{"compound": "amorphous Ga2O3", "system": "O atom (bonded to 4 Ga; 3.08 Å from the defect) at an O vacancy holding one H (charge +1; as H on metal; the missing O was bonded to 3 Ga; nearest metals Ga at 1.7 Å, Ga at 2.0 Å, Ga at 2.0 Å, Ga at 2.9 Å and Ga at 3.1 Å)", "method": "LAK on r²SCAN geometries", "remark": "such values missed their lab check; a learned potential made the glass; the sign means little, as η is near 1", "C_Q (e²qQ/h) of ¹⁷O [MHz]": 2.33}
{"compound": "amorphous InGaZnO4", "system": "O atom (bonded to 1 In, 1 Ga and 1 Zn; 2.49 Å from the defect) at interstitial H (charge -1; as a hydroxyl; nearest metals Zn at 2.6 Å, Zn at 2.7 Å, In at 2.7 Å, Ga at 3.1 Å and Ga at 3.3 Å)", "method": "LAK on r²SCAN geometries", "remark": "such values missed their lab check; a learned potential made the glass; metals trap two of the electrons, and in HSE06 such forms are almost never as stable as charge +1; includes a lasting rearrangement of the glass", "C_Q (e²qQ/h) of ¹⁷O [MHz]": -4.47}
{"compound": "amorphous form of In2O3", "system": "O atom (bonded to 4 In; 3.52 Å from the defect) at interstitial H (charge +1; as a hydroxyl; nearest metals In at 2.7 Å, In at 2.7 Å, In at 2.8 Å, In at 3.1 Å and In at 3.3 Å)", "method": "r²SCAN", "remark": "such values missed their lab check; a learned potential made the glass; includes a lasting rearrangement of the glass", "C_Q (e²qQ/h) of ¹⁷O [MHz]": -2.41, "quadrupolar asymmetry": 0.55}
{"compound": "amorphous In-Ga-Zn-O (In:Ga:Zn = 3:1:2)", "system": "O atom (bonded to 2 In and 1 Zn; to 3 In and 1 Zn without the defect; 2.63 Å from the defect) at an O vacancy holding one H (charge -1; as H on metal; the missing O was bonded to 2 In and 2 Zn; nearest metals In at 1.3 Å, In at 1.7 Å, In at 2.8 Å, Zn at 3.8 Å and Ga at 3.8 Å)", "method": "LAK on r²SCAN geometries", "remark": "such values missed their lab check; a learned potential made the glass; metals trap two of the electrons, and in HSE06 such forms are almost never as stable as charge +1", "C_Q (e²qQ/h) of ¹⁷O [MHz]": 4.93}
{"compound": "amorphous In-Ga-Zn oxide (In:Ga:Zn = 2:2:1)", "system": "O atom (bonded to 1 In, 2 Ga and 1 Zn at 1.89 to 2.24 Å), defect-free, quenched sample 7", "method": "LAK on r²SCAN geometries", "remark": "such values missed their lab check; a learned potential made the glass", "C_Q (e²qQ/h) of ¹⁷O [MHz]": 1.62}
{"compound": "amorphous indium-zinc oxide (1:2 In:Zn)", "system": "O atom (bonded to 1 In and 3 Zn at 1.96 to 2.30 Å), defect-free, quenched sample 2", "method": "r²SCAN", "remark": "such values missed their lab check; a learned potential made the glass", "C_Q (e²qQ/h) of ¹⁷O [MHz]": 4.77, "quadrupolar asymmetry": 0.62}
{"compound": "amorphous In-Ga-Zn-O (In:Ga:Zn = 5:1:6)", "system": "O atom (bonded to 1 In, 1 Ga and 2 Zn; 3.08 Å from the defect) at an O vacancy holding one H (charge -1; as H on metal; the missing O was bonded to 1 In and 3 Zn; nearest metals Zn at 1.6 Å, Zn at 1.8 Å, In at 2.0 Å, Zn at 2.2 Å and Zn at 3.1 Å)", "method": "HSE06 on r²SCAN geometries", "remark": "such values missed their lab check; a learned potential made the glass; it may ionize in a larger cell; metals trap two of the electrons, and in HSE06 such forms are almost never as stable as charge +1", "C_Q (e²qQ/h) of ¹⁷O [MHz]": -3.91}
{"compound": "amorphous In-Ga-Zn oxide (In:Ga:Zn = 1:2:1)", "system": "O atom (bonded to 2 Ga and 1 Zn; 3.31 Å from the defect) at an O vacancy (charge +2; the missing O was bonded to 1 Ga and 3 Zn; nearest metals Zn at 2.2 Å, Zn at 2.4 Å, Ga at 2.7 Å, Zn at 2.9 Å and In at 3.5 Å)", "method": "LAK on r²SCAN geometries", "remark": "such values missed their lab check; a learned potential made the glass", "C_Q (e²qQ/h) of ¹⁷O [MHz]": 4.29}
{"compound": "amorphous In-Ga-Zn-O (In:Ga:Zn = 4:2:3)", "system": "O atom (bonded to 1 In, 1 Ga and 1 Zn; 3.17 Å from the defect) at an O vacancy (charge 0; the missing O was bonded to 1 In, 1 Ga and 1 Zn; nearest metals In at 1.4 Å, Zn at 1.9 Å, Zn at 2.7 Å, Ga at 3.1 Å and In at 3.4 Å)", "method": "HSE06 on r²SCAN geometries", "remark": "such values missed their lab check; a learned potential made the glass", "C_Q (e²qQ/h) of ¹⁷O [MHz]": 4.58}
{"compound": "amorphous In-Ga-Zn-O (In:Ga:Zn = 1:1:4)", "system": "O atom (bonded to 1 Ga and 2 Zn at 1.79 to 1.96 Å), defect-free, quenched sample 3", "method": "HSE06 on r²SCAN geometries", "remark": "such values missed their lab check; a learned potential made the glass", "C_Q (e²qQ/h) of ¹⁷O [MHz]": 4.52}
{"compound": "amorphous In-Ga-Zn-O (In:Ga:Zn = 1:3:2)", "system": "O atom (bonded to 1 In and 2 Ga; 3.19 Å from the defect) at interstitial H (charge -1; as a hydroxyl; nearest metals Ga at 2.4 Å, Zn at 2.7 Å, Ga at 2.9 Å, In at 3.1 Å and In at 3.2 Å)", "method": "HSE06 on r²SCAN geometries", "remark": "such values missed their lab check; a learned potential made the glass; metals trap two of the electrons, and in HSE06 such forms are almost never as stable as charge +1; includes a lasting rearrangement of the glass", "C_Q (e²qQ/h) of ¹⁷O [MHz]": 2.81}
{"compound": "amorphous In-Ga-Zn-O (In:Ga:Zn = 5:1:3)", "system": "O atom (bonded to 3 In and 1 Zn; 2.71 Å from the defect) at interstitial H (charge -1; as H on metal; nearest metals Zn at 1.7 Å, In at 1.7 Å, Zn at 2.5 Å, In at 3.1 Å and In at 3.3 Å)", "method": "r²SCAN", "remark": "such values missed their lab check; a learned potential made the glass; usually not the lowest form at this charge", "C_Q (e²qQ/h) of ¹⁷O [MHz]": 2.29, "quadrupolar asymmetry": 0.65}
{"compound": "amorphous In-Ga-Zn-O (In:Ga:Zn = 4:1:1)", "system": "O atom (bonded to 2 In and 1 Ga; to 2 In, 1 Ga and 1 Zn without the defect; 2.61 Å from the defect) at an O vacancy holding one H (charge -1; as H on metal; the missing O was bonded to 2 In, 1 Ga and 1 Zn; nearest metals Zn at 1.8 Å, In at 1.8 Å, Zn at 2.5 Å, In at 2.7 Å and In at 3.5 Å)", "method": "HSE06 on r²SCAN geometries", "remark": "such values missed their lab check; a learned potential made the glass; it may ionize in a larger cell; metals trap two of the electrons, and in HSE06 such forms are almost never as stable as charge +1", "C_Q (e²qQ/h) of ¹⁷O [MHz]": 5.11}
{"compound": "amorphous In-Ga-Zn-O (In:Ga:Zn = 1:1:2)", "system": "O atom (bonded to 1 In, 1 Ga and 1 Zn at 1.82 to 2.29 Å), defect-free, quenched sample 4", "method": "r²SCAN", "remark": "such values missed their lab check; a learned potential made the glass", "C_Q (e²qQ/h) of ¹⁷O [MHz]": 5.44, "quadrupolar asymmetry": 0.34}
{"compound": "amorphous In-Ga-Zn oxide (In:Ga:Zn = 2:1:1)", "system": "O atom (bonded to 2 In and 2 Zn; 2.48 Å from the defect) at interstitial H (charge -1; as H on metal; nearest metals Zn at 1.7 Å, In at 1.9 Å, In at 2.6 Å, Zn at 2.7 Å and In at 3.0 Å)", "method": "HSE06 on r²SCAN geometries", "remark": "such values missed their lab check; a learned potential made the glass; usually not the lowest form at this charge", "C_Q (e²qQ/h) of ¹⁷O [MHz]": 2.55}
{"compound": "amorphous In-Ga-Zn oxide (In:Ga:Zn = 3:1:1)", "system": "O atom (bonded to 2 In and 1 Zn; 3.57 Å from the defect) at an O vacancy (charge 0; the missing O was bonded to 2 In and 1 Zn; nearest metals In at 1.3 Å, In at 2.2 Å, Zn at 2.8 Å, Ga at 3.2 Å and In at 3.5 Å)", "method": "r²SCAN", "remark": "such values missed their lab check; a learned potential made the glass; includes a lasting rearrangement of the glass", "C_Q (e²qQ/h) of ¹⁷O [MHz]": 4.13, "quadrupolar asymmetry": 0.58}